Calculations on cleavage through a sheet of Rh on Mo sites in the (100) plane of Mo (Im-3m) (2.52 Rh per nm² or 1 per 4 primitive cells of the plane, neutral cell, cut between atomic planes 1.58 Å apart) with r²SCAN (remark: this method missed its lab check; r2SCAN probably overstates the clean faces' magnetism) yield a relaxed ΔW_sep per Rh atom (bulk-to-surface E_seg, negative if embrittling) of -1.90 eV and a relative shift of the relaxed separation work from the pure-crystal value of -11.2 %.